TiSi2S6 (space group P-31m); DFT (LDA); E_form -0.85 eV per atom
CdHg3S3Te (space group Pmn2_1); r2SCAN-L (remark: doubtful: the gap is so narrow that the bands may be crossed or inverted); calculated lowest direct bandgap 0.046 eV
CsInO2 (space group R-3m); DFT-PBEsol; static k value 14.6
Ga5N4As (space group Imm2); DFT-PBEsol; E_form -0.36 eV per atom
Ca3InO (space group Pm-3m); DFT-PBEsol; N(E) within ~0.4 eV of EF 0.547 states/eV per atom
MoV2B6 (space group P6/mmm); DFT-r2SCAN; E_form -0.60 eV per atom
ScSb3Se2Te4 (space group Pm); M06-SX; calculated band gap 1.08 eV
LuZr3N4 (space group Pm-3m); MACE-MPA-0 (machine-learned potential); volume 12.3 Å3/atom
BaSrSeSO8 (space group P3m1), -0.5% biaxial strain in the (10-10) plane; vdW-DF-cx; calculated lowest direct bandgap 4.100 eV
BaCaAsBr (space group R-3m); DFT-PBEsol (remark: doubtful: two programs disagree under PBEsol); orientationally averaged effective hole mass (harmonic average) 4.482 m_e
In2GaAlP4 (space group P3m1), at 4 GPa; DFT-r2SCAN; lowest zone-centre optic mode frequency (negative when imaginary) 45.03 cm^-1
SrMg2PtPb (space group Fmm2); HSE03; N(E) within ~0.4 eV of EF 0.518 states/eV per atom
CoNiMn2 (space group P4/mmm); LDA (VWN); magnetic moment per atom 2.17 Bohr magnetons per atom
SrZn2As2 (space group P-3m1); PET-OMAD-S (machine-learned potential); bulk modulus B0 58 GPa
GaAlSe3 (space group Cc); DFT (LDA); calculated band gap 1.27 eV
HfZrSnS6 (space group P312), on the lattice of HfZrSnSe6; rVV10; calculated band gap 0.16 eV
Pb4S2SeTe (space group I-4m2); DFT (LDA); E_form -0.48 eV per atom
Nb2Pt (space group I4/mcm), at 6 GPa; DFT-PBEsol; lowest zone-centre optic mode frequency (negative when imaginary) 88.62 cm^-1
GeSb2Se4 (space group R-3m); rVV10; volume 26.9 Å3/atom
Cd4S3Se (space group I4/mmm); DFT-HSE06; lowest zone-centre optic mode frequency (negative when imaginary) 49.35 cm^-1
Ti2Hg (space group I4/mmm); rVV10; E_form -0.03 eV per atom
Sc4Sb3Se (space group Pmm2); DFT-PBEsol; volume 23.8 Å3/atom
Fe3CoMn2 (space group P4/mmm), at 2.5 GPa; DFT-PBEsol (remark: doubtful); relative change in volume ΔV/V0 -1.123 %
Sr5Mg (space group P-62m), fixed Ca5Mg cell; DFT-HSE06; calculated band gap 0.00 eV